DFT results

Within HSE06+SOC, positive charge carriers (holes) in SrBiF₇ [P2₁/m, #11] (remark: The holes are so heavy that they may hop rather than move in bands, which the calculation assumes) is found to have a thermopower S with 1e+18 carriers/cm³ at room temperature of 710 uV/K, a thermopower S with 1e+19 carriers/cm³ at room temperature of 512 uV/K, a thermopower S with 1e+20 carriers/cm³ at room temperature of 317 uV/K and a thermopower S with 1e+21 carriers/cm³ at room temperature of 148 uV/K.